Simulation summary

a Pbcn HfO$_2$ (100) slab in vacuum (6 cation layers) (4.9 × 5.7 × 5.2 Å cell setting, -3% equibiaxial strain, adsorbate-free) was studied in r2SCAN+rVV10 (remark: not checked against measurements; it may have no barrier to the lower form; only metastable), where its surface stress f along the 5.05 Å cell axis (f > 0 for tension) equals 4.65 N/m, its surface stress σ$_s$ perpendicular to the 5.05 Å cell vector (negative if compressive) equals 11.37 N/m and its absolute shear surface stress along the 5.05 Å lattice vector equals 2.92 N/m.